Calculated properties

Compound	System	Theory	Remark	Result
hydroxylated monoclinic HfO2(-111), with 2.3 terminal OH, 2.3 bridging OH and 2.3 H2O per nm²	C atom (bonded to 2 H, O and C) of intact adsorbed EtOH, coverage 0.76 per nm²	r²SCAN+rVV10	-	length of the C–H bond 1.09 angstrom; length of the C–O bond 1.44 angstrom; bonded C–C distance 1.51 angstrom; perpendicular height above the outermost heavy atom of the adsorbate-free substrate 1.5 angstrom
α-cristobalite SiO2(101) with 4.9 single silanols per nm²	C atom (in C5H5O3Ru; bonded to H, 2 C and Ru; one of 3 alike) of the adsorbed product of the step O-Ru(C5H5)* + O3 → O-Ru(C5H5O3)* (earlier: RuCp2 binds at O-H and loses Cp as CpH), coverage 0.61 per nm²	r²SCAN+rVV10	the product may have lower forms	length of the C–H bond 1.08 angstrom; minimum C–C bond length 1.42 angstrom; longest C-C bond distance 1.51 angstrom; length of the C–Ru bond 2.14 angstrom; perpendicular height above the outermost heavy atom of the adsorbate-free substrate 2.1 angstrom
adsorbate-free Pt (111) facet	C atom (in C2H5Ga; bonded to 2 H, C and Ga) of reacted GaEt3 (split into C2H5Ga (on Pt) and 2 × C2H5 (on Pt)), coverage 0.94 per nm²	r²SCAN+rVV10	other products may be lower	length of the C–H bond 1.09 angstrom; bonded C–C distance 1.53 angstrom; length of the C–Ga bond 1.95 angstrom; perpendicular height above the outermost heavy atom of the adsorbate-free substrate 3.8 angstrom
clean NiSi(010) (Pnma setting, b the shortest axis)	C atom (bonded to H and 2 C, and to Si of the surface) of intact adsorbed pyrrole, coverage 0.89 per nm²	r²SCAN+rVV10	the thin slab distorts; the surface is metastable, as it has a lower form	length of the C–H bond 1.10 angstrom; minimum C–C bond length 1.50 angstrom; longest C-C bond distance 1.57 angstrom; C–Si(surf) bond length 2.02 angstrom; perpendicular height above the outermost heavy atom of the adsorbate-free substrate 1.7 angstrom
Ir(111), with a quarter layer of O in fcc hollows (2×2)	C atom (bonded to 3 H and C; one of 3 alike) of intact adsorbed tBuOH, coverage 0.98 per nm²	r²SCAN+rVV10	-	length of the C–H bond 1.09 angstrom; bonded C–C distance 1.52 angstrom; perpendicular height above the outermost heavy atom of the adsorbate-free substrate 2.6 angstrom
bare Cu2O(111) surface	C atom (bonded to 3 H and Si; one of 3 alike) of intact adsorbed SiMe3Cl, coverage 0.81 per nm²	r²SCAN+rVV10	another termination may be more stable; the surface is metastable, as it has a lower form; includes a rearrangement of the slab; at best metastable, as a reacted form is lower	length of the C–H bond 1.09 angstrom; length of the C–Si bond 1.85 angstrom; perpendicular height above the outermost heavy atom of the adsorbate-free substrate 2.4 angstrom
bare AlN(10-10) surface	C atom (in C5H2F5O2; bonded to H and 2 C, and to N of the surface) of reacted hexafluoroacetylacetone (enol) (split into C5H2F5O2 (on Al and N) and F (on Al)), coverage 1.08 per nm²	r²SCAN+rVV10	other products may be lower	length of the C–H bond 1.10 angstrom; minimum C–C bond length 1.49 angstrom; longest C-C bond distance 1.66 angstrom; C–N(surf) bond length 1.49 angstrom; perpendicular height above the outermost heavy atom of the adsorbate-free substrate 1.4 angstrom
bare W(110)	C atom (in C4H10AlO; bonded to 3 H and C; one of 2 alike) of the adsorbed product of the step AlMe2(OiPr) → AlMe(OiPr)* + Me*, coverage 0.88 per nm²	r²SCAN+rVV10	the product may have lower forms	length of the C–H bond 1.09 angstrom; bonded C–C distance 1.51 angstrom; perpendicular height above the outermost heavy atom of the adsorbate-free substrate 3.8 angstrom
F-terminated amorphous Al2O3 (7.2 F nm⁻²)	C atom (bonded to H, 2 C and Mg; C-C 1.42 Å, C-Mg 2.36 Å; one of 5 alike) of intact adsorbed MgCp2, coverage 0.90 per nm²	r²SCAN+rVV10	one small patch, and a learned potential made the glass; the surface is metastable, as it has a lower form; partly dissociated, with a bond stretched by over 18%; a bond of the surface opens	length of the C–H bond 1.08 angstrom; perpendicular height above the outermost heavy atom of the adsorbate-free substrate 2.5 angstrom
bare Ge(100) in the p(2×2) buckled-dimer reconstruction	C atom (in CH3; bonded to 3 H, and to Ge of the surface) of reacted Pt(MeCp)Me3 (split into C8H13Pt (on Ge) and CH3 (on Ge)), coverage 0.78 per nm²	r²SCAN+rVV10	other products may be lower	length of the C–H bond 1.09 angstrom; C–Ge(surf) bond length 1.98 angstrom; perpendicular height above the outermost heavy atom of the adsorbate-free substrate 1.4 angstrom
hydroxyl-terminated hexagonal La2O3(0001) with a surface OH density of 10.0 nm⁻²	C atom (in C4H10AlO; bonded to 3 H and Al) of the adsorbed product of the step O-H* + AlMe2(OiPr) → O-AlMe(OiPr)* + CH4, coverage 0.83 per nm²	r²SCAN+rVV10	one of several forms of this termination; the surface is metastable, as it has a lower form; the product may have lower forms	length of the C–H bond 1.10 angstrom; length of the C–Al bond 1.97 angstrom; perpendicular height above the outermost heavy atom of the adsorbate-free substrate 2.3 angstrom
clean p(2×2)-reconstructed Si0.5Ge0.5(100) surface with asymmetric dimers	C atom (in CH3; bonded to 3 H, and to Ge of the surface) of reacted InMe3 (split into CH3In (on Ge and Si), CH3 (on Ge) and CH3 (on Si)), coverage 0.82 per nm²	r²SCAN+rVV10	one random arrangement of the alloy; other products may be lower	length of the C–H bond 1.09 angstrom; C–Ge(surf) bond length 1.97 angstrom; perpendicular height above the outermost heavy atom of the adsorbate-free substrate 1.5 angstrom